Simulation summary

1. Al1 Ga2 P3 [#119], cell parameters taken from Ga2AlAs3: PET-OMAD-S+D3(BJ) (machine-learned potential) bulk modulus 50 GPa
2. Ga1 In1 Sb2 [#156]: PET-OMat-S+D3(BJ) (machine-learned potential) bulk modulus 43 GPa